Computed values

HSE06 on r²SCAN geometries gives an In atom (neighbours O at 2.11, 2.14, 2.31, 2.41 and 2.57 Å; nearest metal Zn at 3.01 Å; 1.86 Å from the defect) with the most spin in its sphere at an O vacancy (charge +1; the missing O was bonded to 2 In, 1 Ga and 1 Zn; nearest metals In at 1.9 Å, Zn at 2.2 Å, In at 2.4 Å, Ga at 2.6 Å and Ga at 3.7 Å) in amorphous InGaZnO_x (In/Ga/Zn molar ratio 2/3/1) (remark: not checked against measurements; a learned potential made the glass; it may ionize in a larger cell; this method's Ga and In couplings were 30 to 70% too small in two measured radicals; the isotropic part lacks core polarization; this form is never the stable one in HSE06) an isotropic ¹¹⁵In hyperfine coupling of 6372 MHz, a principal ¹¹⁵In hyperfine value (smallest in size) of 6293 MHz, a principal ¹¹⁵In hyperfine value (middle in size) of 6295 MHz and a principal ¹¹⁵In hyperfine value (largest in size) of 6527 MHz.
ωB97M-V/SMD//B3LYP-D4 predicts that the aqueous cleavage of the Si-Ge bond of SiH(SiH3)2-GeH3 (a cluster model of SiGe) by water (3 further explicit waters, in pure water, direct path with no adduct) (remark: this method missed its lab check) has an electronic energy of the reactant complex relative to the separated reactants of -21.9 kJ/mol, an electronic energy of the first transition state relative to the separated reactants (Si-O forms and Si-Ge breaks) of 95.2 kJ/mol, an electronic energy of the first intermediate relative to the separated reactants (with the bond broken and a new group on the center) of 89.5 kJ/mol, an electronic energy of the second transition state relative to the separated reactants (H transfer) of 88.8 kJ/mol, an electronic energy of the second intermediate relative to the separated reactants (with the bond broken and a new group on the center) of 70.6 kJ/mol and an electronic energy of the third transition state relative to the separated reactants (2 H transfers) of 87.3 kJ/mol.
rev-vdW-DF2 predicts that the band of the Si-H stretch of SiH bonded to two Ge and Si (one mode per cell) at the reacting site after the step GeH4(g) → GeH3* + H* (at the two atoms of one dimer (bare Si and bare Si)) on clean Si0.25Ge0.75(001)-2×1 (2.5 nm² per periodic cell) (remark: not checked against measurements; the product may have lower forms) has an infrared intensity (per cell, field normal to the surface) of 17 km/mol.
r²SCAN+rVV10 gives one Ti atom on a free-standing trigonal-prismatic (1H) WS2 monolayer missing one S atom from its upper face (remark: this method missed its lab check) a binding energy (at its deepest site, against the free atom, positive if bound) of 4.84 eV, an energy relative to the free atom (at the transition state for passing through) of 0.11 eV, an energy relative to bulk Ti (at its deepest site) of 0.04 eV, an energy relative to bulk Ti (at the transition state for passing through) of 4.98 eV, an energy relative to an adatom on the pristine sheet (at its deepest site) of -2.96 eV and an energy relative to an adatom on the pristine sheet (at the transition state for passing through) of 1.98 eV.
r2SCAN predicts that interstitial N at the coincidence interface of tetragonal WSi2(110) with N-terminated TiN(111) (preferred site, area per solute 0.71 nm², surface cell ratio 4:9, relative rotation 0.2°, residual TiN strain 1.2% / 0.4%) (remark: an idealized interface, with no sites tried inside the TiN) has a shortest N-Si distance from the solute of 1.80 Å, a shortest N-W distance from the solute of 2.27 Å, a Bader charge of the N solute of -2.13 e and a Voronoi volume of the N solute of 11.3 Å³.
detailed balance with unit sticking on optB88-vdW//rev-vdW-DF2 predicts that CH3CH2CH2CH3/NiSi(010) (Ni/Si-terminated, axis convention b < a < c) (remark: the same calculation in rev-vdW-DF2 missed its lab check on binding energies) has a log10 of the desorption rate constant in s⁻¹ (200 °C) of 10.7, a log10 of the desorption rate constant in s⁻¹ (300 °C) of 11.4 and a log10 of the desorption rate constant in s⁻¹ (400 °C) of 11.9.
harmonic transition-state theory on optB88-vdW//rev-vdW-DF2 gives MoBr* dissociation to Mo* and Br* on the Si-terminated Mo3Si(110) surface (remark: the same calculation in rev-vdW-DF2 missed its lab check on barriers) a log10 of the forward rate constant in s⁻¹ (200 °C) of 3.3, a log10 of the forward rate constant in s⁻¹ (300 °C) of 4.9, a log10 of the forward rate constant in s⁻¹ (400 °C) of 6.0 and a log10 of the backward rate constant in s⁻¹ (300 °C, per site at unit coverages) of 12.5.
ωB97M-V//ωB97X-D3(BJ) predicts that gaseous Cu(PH3) (name: (phosphine)copper) has a change in the cation's energy on relaxing from the neutral's geometry of -0.11 eV and a change in the anion's energy on relaxing from the neutral's geometry (the anion is in loosely held pieces) of -0.51 eV.